Calculated properties

DFT (LDA) predicts that ScZr17Cu6Ga2Si28S3 (Amm2) has a formation energy per atom of -0.8 eV atom⁻¹.

r²SCAN+rVV10 gives Bi1 O4 Y1 (#65) a formation energy per atom of -2.2 eV atom⁻¹.

DFT-r2SCAN predicts that O9 Si3 Te1 (#176) has a formation energy per atom of -2.3 eV atom⁻¹.

r²SCAN+rVV10 predicts that Fe4C13O12S4 (P-1) has a formation energy per atom of -0.6 eV atom⁻¹.

DFT-r2SCAN gives LiY2AsO6 (P21/c) a formation energy per atom of -2.9 eV atom⁻¹.

DFT-r2SCAN gives Gd2LuTiO5N (Cmc21) a formation energy per atom of -3.3 eV atom⁻¹.

r²SCAN+rVV10 gives MgSn$_2$F$_{10}$·2H$_2$O (#2) a formation energy per atom of -2.4 eV atom⁻¹.

DFT-r2SCAN gives Ba2Sb7I (P213) a formation energy per atom of -0.7 eV atom⁻¹.

DFT-r2SCAN gives Ba2 Ge3 Mg4 (#189) a formation energy per atom of -0.5 eV atom⁻¹.

DFT-r2SCAN gives Ge1 O3 Zr1 (#148) a formation energy per atom of -2.5 eV atom⁻¹.

DFT-HSE06 predicts that B1 La24 O48 V7 (#6) has a formation energy per atom of -3.3 eV atom⁻¹.

DFT-r2SCAN predicts that Na1 Nb16 O32 Sr6 (#25) has a formation energy per atom of -2.8 eV atom⁻¹.

DFT-PBEsol predicts that Ge1 Ni1 Zr4 (#97) has a formation energy per atom of -0.5 eV atom⁻¹.

r²SCAN+U predicts that Al1 Be4 Cu1 O6 (#194) has a formation energy per atom of -2.8 eV atom⁻¹.

DFT-PBEsol predicts that Ir3 Ti2 Zn1 (#12) has a formation energy per atom of -0.7 eV atom⁻¹.

DFT-HSE06 gives cubic perovskite barium manganese trioxide a formation energy per atom of -2.1 eV atom⁻¹.

DFT-PBEsol predicts that C3 Hf1 Nb1 Ta1 (#44) has a formation energy per atom of -0.8 eV atom⁻¹.

DFT-r2SCAN gives Al3 Y2 Zn1 (#69) a formation energy per atom of -0.5 eV atom⁻¹.

DFT-r2SCAN predicts that C2 Eu1 N2 Zr3 (#166) has a formation energy per atom of -1.4 eV atom⁻¹.

DFT-r2SCAN predicts that Ag1 Al1 Ta1 (#129) has a formation energy per atom of -0.1 eV atom⁻¹.

DFT-r2SCAN predicts that kotoite (trimagnesium diborate) has a formation energy per atom of -2.9 eV atom⁻¹.

DFT-HSE06 predicts that Ca1 O6 Sr1 Ti2 (#31) has a formation energy per atom of -3.3 eV atom⁻¹.

r²SCAN+rVV10 predicts that Cs4NbSbS3 (R3m) has a formation energy per atom of -1.1 eV atom⁻¹.

DFT-r2SCAN gives strontium metavanadate (SrV$_2$O$_6$) (#62) a formation energy per atom of -2.8 eV atom⁻¹.

DFT-r2SCAN gives Na3Ni2O6 (C2/m) a formation energy per atom of -1.2 eV atom⁻¹.

DFT-r2SCAN predicts that Ir1 Pd4 Sb5 (#15) has a formation energy per atom of -0.4 eV atom⁻¹.

r²SCAN+U predicts that Al4 Be1 Ni1 O8 (#186) has a formation energy per atom of -3.1 eV atom⁻¹.

DFT-r2SCAN gives Ge3 Ni2 Pd1 (#65) a formation energy per atom of -0.2 eV atom⁻¹.

r²SCAN+D4 gives S10 Sc3 Ta2 (#12) a formation energy per atom of -1.6 eV atom⁻¹.

DFT-PBEsol predicts that Sc2C (P-3m1) has a formation energy per atom of -0.5 eV atom⁻¹.

DFT-r2SCAN predicts that Ag1 Au2 Li1 O6 Ti2 (#12) has a formation energy per atom of -2.0 eV atom⁻¹.

r²SCAN+rVV10 predicts that BaSrTe2 (P4/mmm) has a formation energy per atom of -2.1 eV atom⁻¹.